| crystal | symmetry | theory | result |
|---|---|---|---|
| Ca1 Sb2 Ti1 | #166 | r²SCAN+rVV10 | mean atomic volume 26.0 Å³/atom |
| Sb2 Sc3 Te1 | #71 | r²SCAN+rVV10 | magnetization M 0.00 μB per atom |
| O5 Sb2 Se1 | #39 | HSE06 | calculated minimum direct band gap 3.90 eV; bandgap calculated with spin–orbit coupling (SOC) 3.71 eV |
| C1 Cl1 U1(001) surface | #12 | r²SCAN+rVV10 | work function φ 4.33 eV |